crystal; symmetry; functional; remark; magnetic moment [μB/atom]
Ti2O7S; C2/m, monoclinic; r²SCAN+rVV10; -; 0.00
FeNdTe3; C2/m, monoclinic; r²SCAN+rVV10; 4f moments left out; 0.00
ScLaSr3N4; C2/c, monoclinic; DFT-r2SCAN; -; 0.00
SiO2; I-43m; DFT-r2SCAN; -; 0.00
TiBN2; Pmc2_1, orthorhombic; DFT-r2SCAN; -; 0.00
FeMn3Nb12; Fm-3, cubic; DFT-r2SCAN; -; 0.51
Al2Ge3N4; R-3m, rhombohedral; DFT-r2SCAN; -; 0.00
BiIr5; P-3, trigonal; DFT-r2SCAN; -; 0.00
Mg3MnFe4Mo4O16; Cm; r²SCAN+U; -; 0.32
Ti4B2N; P2_1/m, monoclinic; DFT-r2SCAN; -; 0.00
BaZrB2O6; P2_1/m, monoclinic; DFT-r2SCAN; -; 0.00
Zn2InNbN4; Pmn21; DFT-r2SCAN; -; 0.00
NiCo3Fe4; P4/mmm, tetragonal; DFT-r2SCAN; -; 2.30
Sr6Ge; Pm; DFT-r2SCAN; -; 0.00
Ni3CoFe5YSi4; Ima2, orthorhombic; DFT-r2SCAN; -; 0.00
IrAlO3; P2_1/c, monoclinic; DFT-r2SCAN; the magnetic order is undecided; 0.01